DFT results

Task: estimate the DFT-r2SCAN result for BaAuGa$_3$ (No. 107).
Answer: crystallographic density D$_x$ 7.977 g/cm3, average nearest-neighbor distance 2.810 Å, a 4.525 Å, length of lattice vector c 11.05 Å and avg. 1NN shell distance (Ga site) 2.683 Å

Q: What does r²SCAN+rVV10 give for CaNi$_3$Al$_2$ (No. 191)?
A: The ΔH$_f$ is -0.45 eV atom⁻¹.

Q: What does DFT-PBEsol give for KCsO (No. 129) (remark: without LO-TO splitting)?
A: The highest optical phonon frequency at Γ is 342 1/cm.

Q: What does DFT-PBEsol give for KLiGeCl$_6$ (No. 216)?
A: The calculated E$_g$ is 1.64 eV.

Task: estimate the PBEsol+D3(BJ) result for In2PSb (I-42d) (remark: doubtful: it includes the strain energy of another functional's geometry).
Answer: ΔH$_f$ -0.05 eV atom⁻¹

Q: What does rVV10 give for NbF$_4$ (No. 139) (uniaxially strained by +2% along [100], zero transverse strain)?
A: The DOS within ~0.2 eV of E$_F$ is 0.616 states/eV per atom, the E(ε) − E(0) is 4.146 meV per atom and the σ$_{uniaxial}$ (tensile > 0) is 4.954 GPa.

Q: What does DFT (LDA) give for SiGeSe$_4$O$_{12}$ (No. 2) (remark: doubtful)?
A: The orientationally averaged effective hole mass (harmonic average) is 3.675 m₀.

Task: estimate the rigid-ion Morse (force field) result for rock-salt CaO (biaxially strained by +2% in the (110) plane, cell otherwise fixed).
Answer: E(ε) − E(0) 8.964 meV per atom and ⟨σ$_∥$⟩ (tension positive) 5.001 GPa